First-principles data

Crystal & Case & Functional & Remark & Result \\
\hline
bare TiN(100) & reaction iPrOH → C3H7O* + H* (by C-H scission, with the H going to the surface's N; iPrOH = isopropanol), 1.16 nm² cell & r2SCAN+rVV10 & its electronic state is in doubt & H-N distance at the transition state (a bond that the reaction forms) 1.22 Å; C-H distance at the transition state (a bond that the reaction breaks) 1.54 Å; lower bound on the transition state's imaginary frequency 1049 cm-1 \\
β-phase Si$_3$N$_4$(0001) with surface group densities of 6.0 nm⁻² (NH$_2$) and 6.0 nm⁻² (NH) & reaction N-H* + Hf(NMe2)4 → N-Hf(NMe2)3* + HNMe2 (first ligand exchange), A = 1.50 nm² per surface cell & r2SCAN+rVV10 & - & H-N distance at the transition state (a bond that the reaction forms) 1.28 Å; Hf-N distance at the transition state (a bond that the reaction forms) 2.43 Å; N-H distance at the transition state (a bond that the reaction breaks) 1.33 Å; Hf-N distance at the transition state (a bond that the reaction breaks) 2.23 Å; lower bound on the transition state's imaginary frequency 1218 cm-1 \\